DFT results

| Formula | System | Method | Remark | E$_B$(Ru 3d5/2) (E$_F$ = 0, calibrated to one experimental line) [eV] | ΔBE(Ru 3d5/2) vs. the substrate peak [eV] |
|---|---|---|---|---|---|
| bare Ru(0001) | surface Ru atom (bonded to 9 Ru, and to Zn of the adsorbate; level with the adsorbate-free surface's top heavy atom; one of 3 alike) beside reacted ZnMe2 (split into CH3Zn (on Ru) and CH3 (on Ru)), coverage 0.99 per nm² | RPBE ΔSCF on r²SCAN+rVV10 geometries | its lab check passed, but had no case like this; other products may be lower | 279.63 | -0.36 |